Simulation summary

[ωB97M-V//r²SCAN+rVV10] amorphous AlF3, reaction Al* + 3 F* + 3 Ga(NMe2)3(g) → Al vacancy + Al(NMe2)3(g) + 3 GaF(NMe2)2(g) at a top Al atom (originally bonded to 5 F), lateral cell area of 1.39 nm² (remark: r2SCAN+rVV10 missed its lab check on which materials etch; one site of one small amorphous model): overall reaction energy, normalized per atom removed = 5.19 eV
[RPBE//r²SCAN+rVV10] periodic bulk crystal of GaF3 (space group R-3c), etch reaction GaF3(s) + 2 PMe3(g) → GaF3(PMe3)2(g) (remark: only r2SCAN+rVV10 has a lab check's verdict): overall reaction energy, normalized per atom removed = -0.60 eV